Hg2SSe (P3m1), +1% uniaxial strain along [0001] / LDA / strain energy per atom 0.511 meV per atom / axial stress under uniaxial loading (tensile positive) 0.677 GPa
Y2ScGaAlN5 (Cm) / WC / calculated bandgap energy 0.9 eV
zinc-blende ZnS (F-43m), +1.6% biaxial strain in the (001) plane / PBEsol0 / calculated bandgap energy 3.6 eV; vs observed: unstrained ZnS (zincblende, F-43m): band gap = 3.66 eV (300 K)
BaF$_{4}$Hg (R$\bar{3}$m, rhombohedral), pressure: 2 GPa / PET-OMat-S (machine-learned potential) / atomic volume 17 Å³ per atom
Cd$_{3}$NiO$_{4}$ (I4mm, tetragonal), in the Cd$_{3}$PbO$_{4}$ lattice / rVV10 (remark: doubtful) / N(E) within ~0.2 eV of E$_{F}$ 0.389 states/eV per atom
AgTe (Pnma, orthorhombic), -3.6% equibiaxial strain in (001), other strain components zero / PBE / electron effective mass m* 0.14 mₑ
Si$_{7}$Sn (Amm2, orthorhombic), (001) plane strained biaxially by -2% / LAK / atomic volume 22 Å³ per atom
Ti3Hf3Al2C4 (P-3m1) / rSCAN (remark: doubtful: it includes the strain energy of another functional's geometry) / formation energy from the elements -0.9 eV per atom